Simulation summary

Sc$_4$CoSb (space group #15), neutral Sb$_{Sc}$ center (13-fold site), simulation box of 24 atoms by r2SCAN → displacement d$_{max}$ of the most displaced host atom 1.484 Å
Ta$_4$IrC$_2$ (space group #11), neutral V$_{Ta}$ center (15-fold site), simulation box of 28 atoms by r2SCAN → displacement d$_{max}$ of the most displaced host atom 0.082 Å
InTaOBr$_4$ (space group #1), neutral H$_{i}$ center, simulation box of 28 atoms by r²SCAN+rVV10 → displacement d$_{max}$ of the most displaced host atom 0.390 Å
KHO (space group #14), neutral Cu$_{i}$ center, simulation box of 24 atoms by HSE06 → displacement d$_{max}$ of the most displaced host atom 2.391 Å
SrNiSi$_2$ (space group #160), neutral Si$_{i}$ center, simulation box of 32 atoms by r2SCAN → displacement d$_{max}$ of the most displaced host atom 0.513 Å
NbCrPt$_6$ (space group #123), neutral O$_{i}$ center, simulation box of 32 atoms by r2SCAN → displacement d$_{max}$ of the most displaced host atom 0.358 Å
LaPdGaN (space group #129), neutral V$_{La}$ center, simulation box of 32 atoms by r2SCAN → displacement d$_{max}$ of the most displaced host atom 0.334 Å
rhombohedral UCaO$_4$, neutral F$_{i}$ center, simulation box of 24 atoms by PBEsol → displacement d$_{max}$ of the most displaced host atom 0.211 Å
Y$_3$Pt$_8$Cu (space group #1), neutral O$_{i}$ center, simulation box of 36 atoms by PBEsol → displacement d$_{max}$ of the most displaced host atom 1.340 Å
Au$_3$Sb$_2$ (space group #14), neutral Sb$_{i}$ center, simulation box of 30 atoms by PBEsol (remark: doubtful: the cell, or its vacuum, may be too small for this result) → displacement d$_{max}$ of the most displaced host atom 2.412 Å
LaZnGa3 (space group P-1), neutral Ga vacancy (5-fold site), 30-atom cell by r2SCAN → displacement d$_{max}$ of the most displaced host atom 0.202 Å
Ba$_3$InS$_4$Cl (space group #140), neutral Cl$_{S}$ center, simulation box of 36 atoms by r2SCAN → displacement d$_{max}$ of the most displaced host atom 0.265 Å
Si$_3$Ge$_2$Sn (space group #1), neutral V$_{Ge}$ center (next to 2 Ge and 2 Si), simulation box of 48 atoms by r2SCAN → displacement d$_{max}$ of the most displaced host atom 2.074 Å
HfZr3Al2C2 (space group P3m1), neutral Al interstitial, 32-atom cell by r2SCAN → displacement d$_{max}$ of the most displaced host atom 0.918 Å
Hf3PdNiAuAl3 (space group P3), neutral H interstitial, 27-atom cell by r2SCAN → displacement d$_{max}$ of the most displaced host atom 0.100 Å
InGaBP3 (space group Imm2), neutral Ga-on-P antisite (next to 2 B), 30-atom cell by r2SCAN → displacement d$_{max}$ of the most displaced host atom 0.291 Å
IrIn$_2$ (space group #225), neutral In$_{i}$ center, simulation box of 24 atoms by r2SCAN → displacement d$_{max}$ of the most displaced host atom 2.814 Å
Cd$_6$SSe$_2$Te$_3$ (space group #25), neutral Te$_{i}$ center, simulation box of 24 atoms by HSE06 → displacement d$_{max}$ of the most displaced host atom 1.401 Å
Mg$_4$ZrNb$_3$N$_8$ (space group #166), neutral N$_{i}$ center, simulation box of 32 atoms by r2SCAN → displacement d$_{max}$ of the most displaced host atom 0.885 Å
MnTiF6 (space group Fm-3m), neutral He interstitial, 32-atom cell by r2SCAN → displacement d$_{max}$ of the most displaced host atom 0.006 Å
Ag$_4$Al$_3$ (space group #160), neutral Ag$_{i}$ center, simulation box of 28 atoms by r2SCAN → displacement d$_{max}$ of the most displaced host atom 1.109 Å
RuRhAl$_{12}$ (space group #38), neutral N$_{i}$ center, simulation box of 28 atoms by PBEsol → displacement d$_{max}$ of the most displaced host atom 0.163 Å
AcMoGeO$_6$ (space group #149), neutral Mo$_{i}$ center, simulation box of 27 atoms by PBEsol → displacement d$_{max}$ of the most displaced host atom 0.257 Å
Pt$_5$Ag$_3$ (space group #8), neutral O$_{i}$ center, simulation box of 32 atoms by r2SCAN → displacement d$_{max}$ of the most displaced host atom 0.326 Å